{"compound": "Sn4AuCo", "space_group": "P4/mmm, tetragonal", "system": "(101) face, 11.1 Å thick film", "method": "PET-OMat-S (machine-learned potential)", "surface formation energy [J/m2]": 0.40}
{"compound": "ZnCdHgS3", "space_group": "Cc", "method": "PBEsol", "heat of formation [eV atom⁻¹]": -0.55}
{"compound": "PtTe", "space_group": "P42/mmc, tetragonal", "system": "(101) face, 6.8 Å thick film", "method": "optB88-vdW", "electronic density of states near the Fermi level (within about 0.2 eV) [states/eV per atom]": 0.603}
{"compound": "CsGaBr4", "space_group": "Pnma", "method": "PBEsol", "heat of formation [eV atom⁻¹]": -1.38}
{"compound": "OsCrKO6", "space_group": "P312, trigonal", "system": "(11-20) face, 5.1 Å thick film", "method": "HSE06", "remark": "not the ground state; doubtful: this k-mesh is coarse for a metal", "valence band maximum below the vacuum level [eV]": 6.89}
{"compound": "NbZr3Te8", "space_group": "R-3m, rhombohedral", "method": "BEEF-vdW", "heat of formation [eV atom⁻¹]": -0.73}
{"compound": "Pt3VS3Se5", "space_group": "Cm, monoclinic", "system": "sheet, thickness of 2 layers", "method": "r²SCAN+D3(BJ)", "remark": "doubtful", "valence band maximum below the vacuum level [eV]": 5.51}
{"compound": "In2Pt8CeLa", "space_group": "P-4m2, tetragonal", "method": "MACE-MPA-0 (machine-learned potential)", "CePt4In–LaPt4In mixing energy (F-43m endmembers as reference) [meV atom⁻¹]": 1.314}
{"compound": "Li3Na5", "space_group": "Im-3m, cubic", "system": "Bi substituting for Na (next to 8 Na), site fraction 1/20", "method": "AM05", "remark": "doubtful: it includes the strain energy of another functional's geometry", "substitution energy [eV]": -1.03}
{"compound": "Zn5Au", "space_group": "P-62m, hexagonal", "system": "(10-10) face, 4.1 Å thick film", "method": "vdW-DF2", "calculated bandgap energy [eV]": 0.00}
{"compound": "CrTaP", "space_group": "P31m, trigonal", "system": "neutral O at an interstitial site, calculated in a cell of 27 atoms", "method": "r²SCAN", "maximum host-atom displacement [Å]": 0.486}
{"compound": "ZrHf3Sb2As2", "space_group": "P3m1, trigonal", "system": "neutral Hf monovacancy (site 3 of 3), 32-atom host supercell, chemical potentials taken from the elemental phases", "method": "r²SCAN+D3(BJ)-ATM+SOC", "remark": "doubtful: it includes the strain energy of another functional's geometry", "formation enthalpy [eV]": 2.29}